First-principles data

## indium gallium oxide (amorphous, 1 In per 5 Ga), O atom (of a hydroxyl; neighbours Ga at 1.87 Å (which has 5 O), In at 2.19 Å (6 O); H at 1.040 Å; 1.04 Å from the defect) at interstitial H (charge +1; as a hydroxyl; nearest metals Ga at 2.3 Å, Ga at 2.5 Å, In at 2.5 Å, Ga at 2.6 Å and Ga at 3.0 Å)
r2SCAN ΔSCF results
remark: a learned potential made the glass; without the cell's charged background, about 0.2 eV higher per unit of positive charge
O 1s core-level binding energy shift relative to the O average in the defect-free film: 0.20 eV